Computed values

ωB97X-D3(BJ) predicts that gas-phase ligand exchange between TiI4 and GeH4 to form TiHI3 and GeH3I has a Ti-I distance (reacting bond in the first reactant) of 2.49 Å, a Ti-I Mayer bond order (reacting bond in the first reactant) of 1.33, a Hirshfeld charge on the Ti in the first reactant of 0.17 e, a Ge-H distance (reacting bond in the second reactant) of 1.53 Å, a Ge-H Mayer bond order (reacting bond in the second reactant) of 0.96 and a Hirshfeld charge on the Ge in the second reactant of 0.24 e.